Calculated properties

RPBE against the same mixture relaxed again predicts that Be8Ru3Ti (space group #156) (compare: mixture) has an energy in RPBE above the mixture of its competing phases of 35 meV per atom.
RPBE against the same mixture relaxed again predicts that Ca2Ir2O7 (space group Fd-3m) (compare: mixture) has an energy in RPBE above the mixture of its competing phases of -19 meV per atom.
RPBE against the same mixture relaxed again predicts that WAl4 (space group Cm) (compare: mixture) has an energy in RPBE above the mixture of its competing phases of 12 meV per atom.
RPBE against the same mixture relaxed again gives Mg2NCl (space group R-3m) (compare: mixture) an energy in RPBE above the mixture of its competing phases of 47 meV per atom.
RPBE against the same mixture relaxed again predicts that Ta4AlC3 (space group P63/mmc) (compare: mixture) has an energy in RPBE above the mixture of its competing phases of 1 meV per atom.
RPBE against the same mixture relaxed again predicts that Ga6Fe6Nd (space group #71) (compare: mixture) has an energy in RPBE above the mixture of its competing phases of -6 meV per atom.
RPBE against the same mixture relaxed again predicts that strontium zirconium selenide (space group #62) (compare: mixture) has an energy in RPBE above the mixture of its competing phases of 60 meV per atom.